Simulation summary

* monoclinic Pb5SnS2Te4 (Pm), Pb(Te)⁰ center (site 3 of 4), 24-atom simulation cell, with respect to the elemental phases: optB88-vdW (remark: doubtful: it includes the strain energy of another functional's geometry) formation energy 2.37 eV
* tetragonal Cu2MnSbS4 (I-42m), V(Sb)⁰ center, 32-atom simulation cell, with respect to the elemental phases: MACE-MPA-0 (machine-learned potential) formation energy 0.92 eV
* hexagonal Ti5P3 (P63/mcm), Ti(P)⁰ center, 32-atom supercell, P-rich conditions: DFT (PBEsol) formation energy 5.86 eV
* trigonal VHfTaC3 (P3m1), v(Hf)⁰ center, 24-atom simulation cell, with respect to the elemental phases: PET-OMat-S (machine-learned potential) formation energy 6.01 eV
* monoclinic ZrAu6Ag (C2/m), V(Ag)⁰ center, 32-atom simulation cell, with respect to the elemental phases: DFT (r2SCAN) formation energy 0.82 eV
* monoclinic InGaAl4As6 (Cm), V(As)⁰ center (site 6 of 6), 36-atom simulation cell, with respect to the elemental phases: DFT (PBEsol) formation energy 2.93 eV
* CrAl (Imma), neutral Al-on-Cr antisite, 36-atom cell, Al-rich: DFT (r2SCAN) (remark: doubtful: the cells may be in different spin or electronic states, so their differences needn't come from the stated change) formation energy -2.61 eV
* CsRbTl2I4 (P2/m), neutral Rb vacancy, 32-atom cell, from the pure elements: DFT (r2SCAN) formation energy 4.23 eV
* Sr3TaTi2O9 (P-3m1), neutral Sr vacancy (site 1 of 2), 30-atom cell, from the pure elements: hybrid DFT (HSE06) (remark: doubtful: it includes the strain energy of another functional's geometry) formation energy 2.88 eV
* cubic CrFe4Rh (F-43m), Cr(Fe)⁰ center, 24-atom simulation cell, with respect to the elemental phases: PET-OMat-S (machine-learned potential) formation energy 0.22 eV
* orthorhombic Ba4Ni (Fdd2), V(Ba)⁰ center (14-fold site), 30-atom supercell, Ni-rich conditions: hybrid DFT (HSE06) (remark: doubtful: it includes the strain energy of another functional's geometry) formation energy 1.72 eV
* Y6Ge3Se2Te (C2/m), neutral Y vacancy (next to 3 Ge, 2 Se and 1 Te), 36-atom cell, from the pure elements: BEEF-vdW (remark: doubtful: it includes the strain energy of another functional's geometry) formation energy 4.20 eV